{"formula": "BaAlGaSn2", "sg": "I-4m2", "xc": "DFT-LDA", "remark": "doubtful: it includes the strain energy of another functional's geometry", "ΔE_f [eV/atom]": -0.4}
{"formula": "TiRhAl5", "sg": "P4/mmm", "xc": "GGA-PBEsol", "c33 [GPa]": 221.0, "c44 [GPa]": 72.11, "Poisson's ratio (Hill)": 0.262, "polycrystalline P-wave velocity [km s⁻¹]": 7.071, "polycrystalline transverse sound velocity [km s⁻¹]": 4.016, "θ_D from the mean sound velocity [K]": 529.0}
{"formula": "TaW2Mo", "sg": "C2/m", "xc": "r2SCAN meta-GGA", "ΔE_f [eV/atom]": -0.1}
{"formula": "HfTaO4", "sg": "I41md", "xc": "HSE06 hybrid DFT", "K_0 [GPa]": 251}
{"formula": "Hf4AuGeN2", "sg": "P-6m2", "xc": "LAK", "average DOS within approximately ±0.2 eV of the Fermi level [states/eV per atom]": 0.328}
{"formula": "Cs2Hg2Br2I3Cl", "sg": "Pm", "xc": "PBEsol+D3", "remark": "doubtful: it includes the strain energy of another functional's geometry", "alloy formation enthalpy from the P21/m parent compounds CsHgBrI2 and CsHgBrCl2 [meV atom⁻¹]": -1.092}
{"formula": "cubic TiAl3", "case": "-0.5% uniaxial deformation along [110]", "xc": "revTPSS", "average DOS within approximately ±0.2 eV of the Fermi level [states/eV per atom]": 0.579, "mean magnitude of the group velocity on the Fermi surface [10⁵ m/s]": 5.232, "E(ε) − E(0) [meV atom⁻¹]": 0.362, "uniaxial stress σ (positive in tension) [GPa]": -1.046}
{"formula": "HfTaMo2", "sg": "P4/mmm", "xc": "GGA-PBEsol", "ΔE_f [eV/atom]": -0.1}
{"formula": "Ca3S2Se", "sg": "P-3m1", "case": "(10-10) plane strained biaxially by -1.2%", "xc": "GGA-PBEsol", "minimum optical phonon frequency ω_min at the Γ point (imaginary modes negative) [cm⁻¹]": 114.2, "mean phonon thermal conductivity κ_ph at a temperature of 300 K [W/mK]": 11.06, "basal-plane (⊥ c) lattice thermal conductivity at T = 300 K [W/mK]": 11.58, "lattice contribution to the c-axis thermal conductivity at 300 K [W/mK]": 10.00, "mean phonon thermal conductivity κ_ph at 300 K, excluding phonon-isotope scattering [W/mK]": 11.67}
{"formula": "Ca3PtO4", "sg": "I4/mmm", "xc": "MACE-MPA-0 (machine-learned potential)", "minimum optical phonon frequency ω_min at the Γ point (imaginary modes negative) [cm⁻¹]": -178.1}
{"formula": "B3As2Sb", "sg": "Imm2", "case": "+3% uniaxial deformation along [010]", "xc": "DFT-LDA", "mean atomic volume [Å³ per atom]": 15}
{"formula": "HfMoNi2Ge4", "sg": "P4mm", "xc": "PET-OMat-S (machine-learned potential)", "minimum optical phonon frequency ω_min at the Γ point (imaginary modes negative) [cm⁻¹]": 85.01}
{"formula": "SO3", "sg": "P21/c", "case": "+0.75% biaxial strain in the (001) plane", "xc": "r2SCAN+D3(BJ)", "remark": "without LO-TO splitting", "ω_max(Γ) [cm⁻¹]": 1526}
{"formula": "LaLuCu2O2Se2", "sg": "P4mm", "case": "same cell size and shape as LaLuCu2O2Te2", "xc": "HISS", "calculated energy band gap [eV]": 2.1}
{"formula": "Cu2SiS2Te", "sg": "Imm2", "case": "under 4 GPa", "xc": "r2SCAN meta-GGA", "mean atomic volume [Å³ per atom]": 19}
{"formula": "CaHfO3", "sg": "R-3", "xc": "OFR2", "calculated E_g^dir [eV]": 5.210}
{"formula": "CdPbGe2P4", "sg": "I-4", "xc": "GGA-PBEsol", "mean atomic volume [Å³ per atom]": 23}
{"formula": "stannite Cu2HgSnSe4", "sg": "I-42m", "experiment": "density 6.47 g/cm³ (tetragonal), a = 5.829, c = 11.418 Å (tetragonal, XRD)", "xc": "r2SCAN meta-GGA", "volumetric mass density [g/cc]": 6.411, "average distance from each atom to its closest neighbor [Å]": 2.473, "a [Å]": 5.864, "c [Å]": 11.48, "mean bond length at the Se site for 4-fold coordination [Å]": 2.527}
{"formula": "NaLaS2", "sg": "R-3m", "xc": "MACE-MPA-0 (machine-learned potential)", "minimum optical phonon frequency ω_min at the Γ point (imaginary modes negative) [cm⁻¹]": 108.2}
{"formula": "Zn3PdAg", "sg": "C2/c", "case": "under 2.5 GPa", "xc": "r2SCAN+D3(BJ)+SOC", "mean atomic volume [Å³ per atom]": 14}
{"formula": "BaAl2O4", "sg": "C2", "experiment": "BaAl2O4 (P63): density 3.99 g/cm³", "xc": "GGA-PBEsol", "volumetric mass density [g/cc]": 4.104, "average distance from each atom to its closest neighbor [Å]": 1.905, "a [Å]": 8.979, "b lattice parameter [Å]": 5.184, "c [Å]": 8.875, "β (conventional cell) [°]": 90.21}
{"formula": "ZrNbIn", "sg": "I4mm", "xc": "GGA-PBEsol", "ΔE_f [eV/atom]": -0.1}
{"formula": "Li3Al", "sg": "Fm-3m", "xc": "AM05", "average DOS within approximately ±0.2 eV of the Fermi level [states/eV per atom]": 0.411, "mean magnitude of the group velocity on the Fermi surface [10⁵ m/s]": 8.094}
{"formula": "TiSnTe", "sg": "P4/nmm", "xc": "GGA-PBEsol", "minimum optical phonon frequency ω_min at the Γ point (imaginary modes negative) [cm⁻¹]": 71.75}